bare Mo(110), one impact of a neutral 35 eV Ar atom, incident along the normal, aimed at a point 0.1 Å from the highest Mo atom, on a line that passes 0.10 Å from Mo at the top and 1.47 Å from Mo 2.1 Å below the top, slab at 0 K, at the moment of the greatest force on the projectile / RPBE on r²SCAN geometries (remark: not checked against measurements; one trajectory, not a mean) / potential energy (relative to the slab at rest and the projectile far away) 26.43 eV
GaN(0001) surface with Cl at three-quarter coverage with respect to the top Ga layer, one impact of a neutral 35 eV Ar atom, incident along the normal, aimed at a point 0.1 Å from the highest atom, which is Cl, on a line that passes 0.13 Å from Cl 2.1 Å above the top and 0.40 Å from Ga at the top, slab at 0 K, at the moment of the greatest force on the projectile / r2SCAN (remark: not checked against measurements; one trajectory, not a mean) / potential energy (relative to the slab at rest and the projectile far away) 18.65 eV
β-Si3N4(0001) with 6.0 NH2 and 6.0 NH per nm² after 4.0 NH2 per nm² were exchanged for F, one impact of a neutral 50 eV Ar atom, incident along the normal, aimed at a point 0.1 Å from the highest Si atom, on a line that passes 0.54 Å from H 0.8 Å above the top and 0.95 Å from N at the top, slab at 0 K, at the moment of the greatest force on the projectile / r2SCAN (remark: not checked against measurements; one trajectory, not a mean) / potential energy (relative to the slab at rest and the projectile far away) 22.80 eV
monolayer hexagonal BN (h-BN), freestanding, one impact of a neutral 15 eV Ar atom, incident along the normal, aimed at a point 0.1 Å from the highest B atom, on a line that passes 0.10 Å from B at the top and 1.38 Å from N at the top, slab at 0 K, at the moment of the greatest force on the projectile / RPBE on r²SCAN geometries (remark: not checked against measurements; one trajectory, not a mean) / potential energy (relative to the slab at rest and the projectile far away) 9.10 eV